{"compound": "scandium tantalate (ScTaO4)", "space_group": "P2_1, #4", "system": "+1.5% biaxial strain in the (100) plane", "method": "PBEsol", "energy relative to the unstrained cell [meV/atom]": 5.684, "mean in-plane stress, positive in tension [GPa]": 5.822}
{"compound": "AgFe", "space_group": "R-3m, #166", "system": "+1.6% biaxial strain in the (10-10) plane", "method": "EAM (force field)", "energy relative to the unstrained cell [meV/atom]": 4.502, "mean in-plane stress, positive in tension [GPa]": 2.995}
{"compound": "MoTiSr3O7", "space_group": "I4mm, #107", "system": "+1.6% uniaxial strain along [100], other dimensions held", "method": "PET-OMat-S (machine-learned potential)", "energy relative to the unstrained cell [meV/atom]": 2.211, "uniaxial stress, positive in tension [GPa]": 3.056}
{"compound": "NiCoSb6", "space_group": "C2/m, #12", "system": "+2% biaxial strain in the (001) plane", "method": "PET-OMat-S (machine-learned potential)", "energy relative to the unstrained cell [meV/atom]": 8.583, "mean in-plane stress, positive in tension [GPa]": 2.766}
{"compound": "ordered AlP0.25Sb0.25As0.5", "space_group": "I-4, #82", "system": "+0.8% biaxial strain in the (001) plane", "method": "PBEsol", "energy relative to the unstrained cell [meV/atom]": 0.923, "mean in-plane stress, positive in tension [GPa]": 0.801}
{"compound": "In2PSb", "space_group": "R-3m", "system": "+2% biaxial strain in the (0001) plane", "method": "PET-OMat-S (machine-learned potential)", "energy relative to the unstrained cell [meV/atom]": 2.544, "mean in-plane stress, positive in tension [GPa]": 0.917}
{"compound": "zinc-blende cadmium telluride", "space_group": "F-43m, #216", "system": "+1% biaxial strain in the (110) plane", "method": "Stillinger-Weber (force field)", "energy relative to the unstrained cell [meV/atom]": 1.175, "mean in-plane stress, positive in tension [GPa]": 0.541}
{"compound": "NiIrTi2Si2", "space_group": "P2_1/m, #11", "system": "+1.5% uniaxial strain along [001]", "method": "LDA", "remark": "doubtful: it includes the strain energy of another functional's geometry", "energy relative to the unstrained cell [meV/atom]": 7.461}
{"compound": "TaVO4", "space_group": "Cmmm, #65", "system": "+2.4% uniaxial strain along [001], other dimensions held", "method": "PET-OMat-S (machine-learned potential)", "energy relative to the unstrained cell [meV/atom]": 8.823, "uniaxial stress, positive in tension [GPa]": 9.881}
{"compound": "MnFe2Pd2Ni7", "space_group": "Pmm2", "system": "+1.6% uniaxial strain along [010], other dimensions held", "method": "SevenNet-l3i5 (machine-learned potential)", "energy relative to the unstrained cell [meV/atom]": 2.241, "uniaxial stress, positive in tension [GPa]": 3.742}
{"compound": "PbLi2NAs", "space_group": "P4/mmm, #123", "system": "-0.5% biaxial strain in the (001) plane", "method": "MACE-MPA-0 (machine-learned potential)", "energy relative to the unstrained cell [meV/atom]": 0.403, "mean in-plane stress, positive in tension [GPa]": -0.801}
{"compound": "hafnia (HfO2)", "space_group": "P4_2/nmc, #137", "system": "+1.5% biaxial strain in the (001) plane, other dimensions held", "method": "rVV10", "energy relative to the unstrained cell [meV/atom]": 8.739, "mean in-plane stress, positive in tension [GPa]": 8.270}
{"compound": "GeSi2O6", "space_group": "C2, #5", "system": "-0.75% biaxial strain in the (100) plane", "method": "PET-OMat-S (machine-learned potential)", "energy relative to the unstrained cell [meV/atom]": 0.431, "mean in-plane stress, positive in tension [GPa]": -0.680}
{"compound": "tetragonal chromium monoboride", "system": "-0.5% uniaxial strain along [100]", "method": "CHGNet 0.3.0 (machine-learned potential)", "energy relative to the unstrained cell [meV/atom]": 0.099, "uniaxial stress, positive in tension [GPa]": -0.814}
{"compound": "Ta4MnS8", "space_group": "P63/mmc", "system": "+4.5% shear strain between [1-100] and [11-20]", "method": "MACE-MPA-0 (machine-learned potential)", "remark": "not the ground state", "energy relative to the unstrained cell [meV/atom]": 6.594, "shear stress [GPa]": 2.580}
{"compound": "ordered Hf0.5Zr0.5O2", "space_group": "Pc, #7", "system": "-1.5% biaxial strain in the (100) plane", "method": "PBE", "energy relative to the unstrained cell [meV/atom]": 7.027, "mean in-plane stress, positive in tension [GPa]": -6.130}